Computed values

With scalar-relativistic CCSD(T), we obtain for an isolated Cl⁰–Hg⁰ atom pair (head-on approach along the lowest potential curve found, at the stated c.m. energy) (remark: not checked against measurements) a distance of closest approach (at 1000 eV) of 0.615 Å.